Calculated properties

With r2SCAN, we obtain for a freestanding sheet of NiH2O2 a magnetization M of 0.40 μB per atom. With TPSS, we obtain for L21 Rh2MnSn an E_f of -0.49 eV atom⁻¹.